Calculated properties

crystal; case; method; remark; Ga 2p chemical shift in binding energy, referenced to the average of all Ga sites in the defect-free film [eV]
a-InGaZnO4 cooled at a rate of 270 × 10¹² K/s; "Ga atom (neighbours O at 1.77, 1.85, 1.89 and 1.91 Å; nearest metal Ga at 2.98 Å; 2.09 Å from the defect) at an O vacancy (charge +2; the missing O was bonded to 1 In and 2 Ga; nearest metals Ga at 1.6 Å, Ga at 2.1 Å, In at 2.3 Å, In at 3.3 Å and Zn at 3.6 Å)"; r2SCAN ΔSCF; "not checked against measurements; a learned potential made the glass; includes a lasting rearrangement of the glass; without the cell's charged background, about 0.2 eV higher per unit of positive charge"; 0.33
a-Ga2O3; "Ga atom (with a share of the trapped electrons; neighbours O at 1.86, 1.89 and 1.94 Å; nearest metal Ga at 2.41 Å; 3.6 Å from the defect) at an O vacancy holding one H (charge -1; as H on metal; the missing O was bonded to 4 Ga; nearest metals Ga at 1.9 Å, Ga at 2.1 Å, Ga at 2.2 Å, Ga at 2.3 Å and Ga at 3.2 Å)"; r2SCAN ΔSCF; "not checked against measurements; a learned potential made the glass; metals trap two of the electrons, and in HSE06 such forms are almost never as stable as charge +1; without the cell's charged background, about 0.2 eV higher per unit of positive charge"; -0.40